Ba6Te4O12Br4 (C2/m), temperature: 300 by Boltzmann equation in r²SCAN+rVV10 -> direction-averaged lattice thermal conductivity κ_L at 300 K from dispersion-corrected r2SCAN 0.98 W/m-K, lattice contribution to the thermal conductivity along the least conducting axis at 300 K, calculated by solving the BTE with the r²SCAN functional 0.55 W/m-K, anisotropy factor κ_lat(max)/κ_lat(min) at T = 300 K from the BTE with the r2SCAN meta-GGA 2.34, r2SCAN Boltzmann-equation mean phonon linewidth relative to frequency at 300 K 3.9 %, wave-like tunneling fraction of the lattice thermal conductivity at 300 K from the Boltzmann transport equation with r2SCAN 23 %
barium bromide (P-6), temperature: 300 by Boltzmann equation in r²SCAN+rVV10 -> direction-averaged lattice thermal conductivity κ_L at 300 K from dispersion-corrected r2SCAN 0.48 W/m-K, lattice contribution to the thermal conductivity along the least conducting axis at 300 K, calculated by solving the BTE with the r²SCAN functional 0.45 W/m-K, anisotropy factor κ_lat(max)/κ_lat(min) at T = 300 K from the BTE with the r2SCAN meta-GGA 1.15, r2SCAN Boltzmann-equation mean phonon linewidth relative to frequency at 300 K 5.1 %, wave-like tunneling fraction of the lattice thermal conductivity at 300 K from the Boltzmann transport equation with r2SCAN 49 %
ScCuS2 (P3m1), temperature: 300 by Boltzmann equation in r²SCAN+rVV10 -> direction-averaged lattice thermal conductivity κ_L at 300 K from dispersion-corrected r2SCAN 4.90 W/m-K